First-principles data

Within GGA-PBE, double perovskite barium nickel tungstate is found to have a magnetic moment of 0.20 μB/atom.

Mn3Ge (#221) was studied in LDA, where its magnetic moment equals 1.31 μB/atom. Experimentally, Mn3Ge (D0_22, I4/mmm) has a saturation moment per atom of 0.23 μB (298 K, composition Mn3.4Ge).

The (100) surface of Sr2FeO3Cl (P4/nmm) (5.8 Å film) was studied in GGA-PBEsol (remark: not the ground state), where its magnetic moment equals 0.62 μB/atom.

A (100)-oriented surface of CaMn2Ge2 (#139) (5.9 Å film) was studied in GGA-PBE, where its magnetic moment equals 1.05 μB/atom.

A (11-20)-oriented surface of FeMnSSe (#160) (7.0 Å film) was studied in WC (remark: doubtful), where its magnetic moment equals 0.96 μB/atom.

Within GGA-PBE, the (10-10) surface of L11 CoPt (R-3m) (4.7 Å film) is found to have a magnetic moment of 1.17 μB/atom.

Within GGA-PBE, a (100)-oriented surface of CoPtNi (#44) (5.3 Å film) is found to have a magnetic moment of 1.06 μB/atom.

Within GGA-PBE, the (001) surface of FeSiO3 (C2/c) (7.5 Å film) is found to have a magnetic moment of 0.80 μB/atom.

Within GGA-PBE, a sheet of FePS3 (C2/m) (2 layers) is found to have a magnetic moment of 0.77 μB/atom.

Within GGA-PBE, Sr3Zr2RuO9 (#164) is found to have a magnetic moment of 0.13 μB/atom.

Within GGA-PBE, Al2FeCo3 (P-3m1) is found to have a magnetic moment of 0.83 μB/atom.

Within GGA-PBEsol, CoCu (#10) is found to have a magnetic moment of 0.77 μB/atom.

A (111)-oriented surface of fcc nickel (10.2 Å film) was studied in LDA, where its magnetic moment equals 0.64 μB/atom.

Within GGA-PBE, MgCd2Co3O6 (#8) is found to have a magnetic moment of 0.76 μB/atom.

NiPtPdAu (#8) was studied in revPBE, where its magnetic moment equals 0.29 μB/atom.

Within GGA-PBE, a (110)-oriented surface of FeCo3 (#123) (5.3 Å film) is found to have a magnetic moment of 2.04 μB/atom.

Within GGA-PBE, Pr2Co2I (#194) is found to have a magnetic moment of 0.89 μB/atom.

Within GGA-PBEsol, the (100) surface of MnAs (Pnma) (8.1 Å film) is found to have a magnetic moment of 1.35 μB/atom.

A slab cut parallel to the (111) plane of NiSi2 (nickel disilicide) (about 12 Å thick, with V for the outermost Si) was studied in revPBE, where its magnetic moment equals 0.25 μB/atom.

CoCu3 (#221) was studied in TPSS, where its magnetic moment equals 0.36 μB/atom.

Within WC, a 2D sheet of α-titanium(III) chloride (1 layer) is found to have a magnetic moment of 0.25 μB/atom.

The (100) surface of ScVSn2 (Pmn21) (4.2 Å film) was studied in GGA-PBEsol, where its magnetic moment equals 0.68 μB/atom.

Within GGA-PBE, Li2CuW2O8 (P-1) is found to have a magnetic moment of 0.08 μB/atom.

Within LDA, inverse Heusler Mn2RuSi (remark: doubtful) is found to have a magnetic moment of 0.50 μB/atom.